r2SCAN run on monoclinic FeMn3U2Ge4 (space group C2/m) finished: largest atomic moment = 3.65 μB, magnetisation = 0.53 T, size of the spin polarisation at Fermi level = 49 %, lead of parallel spins over the best other order = -54 meV per magnetic atom
r2SCAN+rVV10 run on orthorhombic Mn3CuRbTe4 (space group Imm2) finished: density = 5.40 g/cm³, energy above competing phases = 63 meV/atom, cohesive energy = 3.41 eV/atom, states at Fermi level = 0.28 per eV per atom
PBE run on hexagonal Be3FeTi3Si2 (space group P-62m) finished: magnetic moment = 0.0 μB/atom
r2SCAN+U run on cubic RuNiSr2O6 (space group Fm-3m) finished: density = 5.95 g/cm³, energy above competing phases = 12 meV/atom, states at Fermi level = 0.42 per eV per atom
spin-polarised G₀W₀@HSE06 run on Mn2TiRuO6 (space group P1), start: HSE06 finished: margin from the conduction edge up to the lowest empty d level by G0W0 from HSE06 = 0.00 eV
r2SCAN+U run on cubic UZnBa2O6 (space group Fm-3m) finished: magnetic moment = 0.0 μB/atom
evGW0 from PBE run on B2O3-II finished: least direct gap by evGW0 = 12.47 eV
r2SCAN run on monoclinic PbLi2Na2O4 (space group C2) finished: magnetic moment = 0.0 μB/atom
HSE06+D3 run on NaSnF3 (space group R3c) finished: theoretical band gap = 5.0 eV
r2SCAN+U run on orthorhombic FeSbO4 (space group Cmm2) (remark: the magnetic order is undecided) finished: largest atomic moment = 4.02 μB, magnetisation = 0.29 T, lead of parallel spins over the best other order = -65 meV per magnetic atom
r2SCAN0 run on NaLi3Cl4 (space group Pm-3m) finished: theoretical band gap = 8.6 eV
r2SCAN+D3 run on rhombohedral NBr3Cl2 (space group R3m) finished: volume = 27 Å³/atom
r2SCAN+U fit to orders, Monte Carlo run on monoclinic Fe3CoLi2O6 (space group C2/m), transition: Curie finished: Curie temperature by the fit to orders = 196 K
r2SCANh run on AgF3 (space group R-3c) finished: largest atomic moment = 0.87 μB, magnetisation = 0.00 T
r2SCAN+rVV10 run on Ta7Co4B7Te2 (space group Cm) finished: volume = 13 Å³/atom
r2SCAN run on Sr2CrRuO6 (space group P4/mbm) finished: density = 6.03 g/cm³, energy above competing phases = 31 meV/atom, cohesive energy = 5.44 eV/atom, states at Fermi level = 0.15 per eV per atom